Simulation summary

Crystal  Symmetry  Functional  Energy of formation [eV per atom]
Ga2 Sc1  Cmmm, No. 65  r²SCAN  -0.6
Ag1 Fe1 Pt6  P4/mmm, No. 123  r²SCAN  -0.2
Pt2AuTe3  P-3m1  r²SCAN  -0.3
As2 Se4 Sn1  Cmcm, No. 63  r²SCAN  -0.1